First-principles data

Compound & Space group & System & Theory & Remark & Result \\
\hline
CdZn3O4 & P-4m2 & +1% uniaxial strain along [001] & DFT (r2SCAN) & - & energy relative to the unstrained structure 0.199 meV atom⁻¹; stress along the uniaxial loading direction (positive for tension) 0.509 GPa \\
monoclinic Cs₅F₂H₃ & No. 12 & (001) plane strained biaxially by +1.2% & DFT (LDA) & - & energy relative to the unstrained structure 0.910 meV atom⁻¹; average in-plane stress (tensile positive) 0.457 GPa \\
triclinic Al₂Be₂NP₅Si₂ & No. 1 & under uniaxial strain of -3.6% in the [100] direction & DFT (r2SCAN) & - & energy relative to the unstrained structure 12.14 meV atom⁻¹; stress along the uniaxial loading direction (positive for tension) -6.762 GPa \\
orthorhombic CaGaIr₂Y & No. 44 & [001], [100] shear strain component = +1.5% & PET-MAD-S 1.6 (machine-learned potential) & - & energy relative to the unstrained structure 0.549 meV atom⁻¹; shear stress σs 0.587 GPa \\
cubic MgNi₃S₄ & No. 215 & [001], [110] shear strain component = +3% & PET-OMat-S (machine-learned potential) & - & energy relative to the unstrained structure 0.611 meV atom⁻¹; shear stress σs 0.385 GPa \\
tetragonal Co₂NbSi₂Ta & No. 115 & (001) biaxial strain, ε∥ = +1.5%, ε⊥ = 0 & r2SCAN+rVV10 & - & energy relative to the unstrained structure 9.893 meV atom⁻¹; average in-plane stress (tensile positive) 7.117 GPa \\
hexagonal platinum(IV) oxide (PtO₂) & No. 186 & (0001) plane strained biaxially by +2% & r2SCAN+D3(BJ) & - & energy relative to the unstrained structure 12.75 meV atom⁻¹; average in-plane stress (tensile positive) 8.789 GPa \\
rhombohedral MgRh₅ & No. 155 & (0001) plane strained biaxially by +2.4% & PET-OMat-S (machine-learned potential) & - & energy relative to the unstrained structure 16.89 meV atom⁻¹; average in-plane stress (tensile positive) 7.300 GPa \\
tetragonal Ba₂BiK₂Sb & No. 115 & (100) biaxial strain, ε∥ = -2.25%, ε⊥ = 0 & DFT (PBEsol) & - & energy relative to the unstrained structure 6.948 meV atom⁻¹; average in-plane stress (tensile positive) -1.127 GPa \\
tetragonal AgBHg₂Se₄ & No. 82 & (001) plane strained biaxially by +1.6% & DFT (r2SCAN) & - & energy relative to the unstrained structure 2.128 meV atom⁻¹; average in-plane stress (tensile positive) 0.864 GPa \\
cinnabar-type CdTe & P3121 & +1% uniaxial strain along [1-100] & DFT (r2SCAN) & - & energy relative to the unstrained structure 0.434 meV atom⁻¹; stress along the uniaxial loading direction (positive for tension) 0.451 GPa \\
tetragonal Be₄CsP₃ & No. 123 & under uniaxial strain of +1% in the [100] direction & DFT (PBEsol) & - & energy relative to the unstrained structure 0.720 meV atom⁻¹; stress along the uniaxial loading direction (positive for tension) 1.423 GPa \\
SrCaSc4O8 & F-43m & +0.75% biaxial strain in the (110) plane & rigid-ion Morse (force field) & - & energy relative to the unstrained structure 0.944 meV atom⁻¹; average in-plane stress (tensile positive) 1.455 GPa \\
HP-bismuth trioxide & - & (0001) plane strained biaxially by +0.8% & DFT (PBEsol) & - & energy relative to the unstrained structure 0.752 meV atom⁻¹; average in-plane stress (tensile positive) 0.951 GPa \\
monoclinic Ba₄GeS₄Se₄Si & No. 6 & under uniaxial strain of -1.5% in the [010] direction & r2SCAN+D3(BJ)-ATM & - & energy relative to the unstrained structure 1.271 meV atom⁻¹; stress along the uniaxial loading direction (positive for tension) -0.966 GPa \\
1T-titanium(IV) sulfide & - & under uniaxial strain of +1% in the [112̄0] direction & r2SCAN+rVV10 & - & energy relative to the unstrained structure 0.739 meV atom⁻¹; stress along the uniaxial loading direction (positive for tension) 1.440 GPa \\
monoclinic Ag₂Al₂Mg & No. 12 & (001) plane strained biaxially by +1.2% & r2SCAN+SOC & doubtful & energy relative to the unstrained structure 1.926 meV atom⁻¹ \\
tetrataenite (FeNi) & - & (110) plane strained biaxially by +1% & EAM (force field) & - & energy relative to the unstrained structure 2.928 meV atom⁻¹; average in-plane stress (tensile positive) 4.244 GPa \\
orthorhombic AlBNP & No. 25 & +2.4% uniaxial deformation along [001], cell otherwise fixed & PET-MAD-S 1.6 (machine-learned potential) & doubtful: it relaxed to a cell whose proportions differ from the given one's by over 8% & energy relative to the unstrained structure 6.392 meV atom⁻¹; stress along the uniaxial loading direction (positive for tension) 7.270 GPa \\
trigonal BaIrO₆Rh & No. 149 & under uniaxial strain of +0.5% in the [0001] direction & HISS+SOC & - & energy relative to the unstrained structure 0.102 meV atom⁻¹; stress along the uniaxial loading direction (positive for tension) 0.460 GPa \\
monoclinic trihafnium tetranitride (Hf₃N₄) & No. 12 & (001) plane strained biaxially by -1.5% & PET-OMat-S (machine-learned potential) & - & energy relative to the unstrained structure 7.439 meV atom⁻¹; average in-plane stress (tensile positive) -6.152 GPa \\
orthorhombic PdPtTa₂ & No. 65 & (001) plane strained biaxially by +1% & PET-OMat-S (machine-learned potential) & - & energy relative to the unstrained structure 5.076 meV atom⁻¹; average in-plane stress (tensile positive) 4.868 GPa \\
Al2CO & I-42d & +2% uniaxial strain along [100], other dimensions held & DFT (PBEsol) & - & energy relative to the unstrained structure 2.613 meV atom⁻¹; stress along the uniaxial loading direction (positive for tension) 3.928 GPa \\
monoclinic Ca₄O₅Sr & No. 12 & (001) plane strained biaxially by -1.6% & MACE-MPA-0 (machine-learned potential) & - & energy relative to the unstrained structure 5.471 meV atom⁻¹; average in-plane stress (tensile positive) -3.801 GPa \\